Task: estimate the MACE-MPA-0 (machine-learned potential) result for Sn4Ge7Si (P3m1) (remark: without LO-TO splitting).
Answer: top zone-centre optical mode 318 cm-1

Q: What does r2SCAN give for Lu2Hf2O5Se2 (I4/mmm)?
A: The m_h* (harmonic average over directions) is 0.532 m_0.

Task: estimate the r2SCAN result for SrHgO2 (P63/mmc) (remark: doubtful: two programs disagree under PBEsol).
Answer: mean NN distance 2.104 Å

Q: What does LDA give for CuAl2AsS2 (I-4m2) (remark: without LO-TO splitting)?
A: The top zone-centre optical mode is 458 cm-1.

Task: estimate the HSE12 result for Pt5Cd (P4/mmm).
Answer: lowest optical phonon frequency at Γ (imaginary shown as negative) -52.59 cm-1

Q: What does PBEsol give for Mg4PdAg (P4/mmm)?
A: The V/N is 18.4 Å³ per atom.

Q: What does MGGAC give for In2AlGaSe6 (P1)?
A: The electron effective mass is 0.25 m_0.

Q: What does r2SCAN give for GeSi5C5Sn (P3m1) (at 20 GPa)?
A: The D(E) averaged from about 0.4 eV below to about 0.4 eV above E_F is 0.106 states/eV per atom.